Calculated properties

Q: What does r²SCAN give for NaC4N3 (P-1)?
A: The K/μ is 3.11, the longitudinal sound velocity is 4.26 km s⁻¹, the transverse sound velocity is 2.02 km s⁻¹, the average sound velocity is 2.28 km s⁻¹, the TD is 272 K and the κL,min is 0.74 W/(m·K).